N_2O≡Si• dangling bond with added Cl, near the Si2N2O/Si(001) interface, 3.4 Å into the amorphous Si2N2O from interface 2; HSE06 (remark: one site in one model; shallow levels aren't counted; a lower structure may be missing); most stable charge state over the full Si bandgap: 0.00 e
O_i near the SiO2/Si(001) interface in model 2, 0.0 Å into the Si from interface 1, bonded to 2 Si at charge 0; TASK (remark: one site in one model; shallow levels aren't counted; the defect moves or rebonds away from this site); most stable charge state over the full Si bandgap: 0.00 e
an O vacancy with added S near the interface of HfO2/SiO2 on Si(001), 0.1 Å into the amorphous SiO2 from interface 1, the upper (001) face of Si against SiO2; HISS (remark: one site in one model; shallow levels aren't counted; includes a wider rearrangement of the stack); most stable charge state over the full Si bandgap: 0.00 e
N dangling bond (backed by three Si) with added F near the interface of Si3N4 on Si(111), 5.1 Å into the amorphous Si3N4 from interface 1; HISS (remark: one site in one model; shallow levels aren't counted; a lower structure may be missing); most stable charge state over the full Si bandgap: 0.00 e
O-vacancy–2H complex near the interface of a Si4O5N2 overlayer on Si(001), 0.6 Å into the amorphous Si4O5N2 from interface 1; HISS (remark: one site in one model; shallow levels aren't counted); most stable charge state over the full Si bandgap: 0.00 e
Si_2O≡Si• dangling bond with added NH2, near the Al2O3/Si(001) interface, 0.6 Å into the Si from interface 2, the lower (001) face of Si against Al2O3; HSE06 (remark: one site in one model; shallow levels aren't counted; a lower structure may be missing; the passivant also bonds to other atoms); most stable charge state over the full Si bandgap: 0.00 e
an O vacancy with added H near the interface of Hf0.5Zr0.5O2/SiO2 on Si(001), 0.1 Å into the amorphous SiO2 from interface 2, the first interface of SiO2 with Hf0.5Zr0.5O2; TASK (remark: one site in one model; shallow levels aren't counted); most stable charge state over the full Si bandgap: 1 e